DFT results

crystal & symmetry & method & magnetic moment per atom [Bohr magnetons per atom] \\
\hline
Ba2CoSbO6 & P4mm & HSE06 & 0.0 \\
tetragonal Mn3Ni8Cu2Ga3 & No. 123 & r²SCAN & 0.9 \\
orthorhombic Cs2Rb7I9 & No. 38 & r²SCAN & 0.0 \\
Ni(CN)2 & C2/m & r²SCAN & 0.0 \\